First-principles data

1. gaseous MoCl5(OSiMe3)⁻, doublet, anion of: pentachloro(trimethylsiloxo)molybdenum: ωB97X-D3(BJ) highest Hirshfeld spin population on one Cl atom 0.06, Hirshfeld spin population on the trimethylsiloxo ligand -0.02